{"formula": "Bi3SbTe6", "sg": "#11", "xc": "r2SCAN+rVV10", "formation energy from the elements [eV per atom]": -0.2}
{"formula": "OV2", "sg": "#12", "measured": "OV2 (monoclinic): formation enthalpy -458 kJ/mol, or -1.58 eV/atom (298 K)", "xc": "r2SCAN", "formation energy from the elements [eV per atom]": -1.5}
{"formula": "CaFeO4Ru", "sg": "#26", "xc": "r2SCAN+U", "formation energy from the elements [eV per atom]": -2.0}
{"formula": "Cs2HgTe", "sg": "#225", "xc": "r2SCAN+rVV10", "formation energy from the elements [eV per atom]": -0.9}
{"formula": "AlO7TaW", "sg": "#14", "xc": "r2SCAN+rVV10", "formation energy from the elements [eV per atom]": -2.8}
{"formula": "Mg3Be2SiON4", "sg": "P3m1", "xc": "r2SCAN", "formation energy from the elements [eV per atom]": -1.5}
{"formula": "HfSbPS6", "sg": "P-1", "xc": "r2SCAN+rVV10", "formation energy from the elements [eV per atom]": -0.8}
{"formula": "HfNSc2", "sg": "#194", "xc": "r2SCAN", "formation energy from the elements [eV per atom]": -1.0}